Calculated properties

Q: What does PW91 give for Fe5CoRhPd3 in P4mm (remark: doubtful: it includes the strain energy of another functional's geometry)?
A: The mixing energy relative to Fe5Co2Pd3 and Fe5Rh2Pd3 in the P4/mmm structure is -1.136 meV/atom.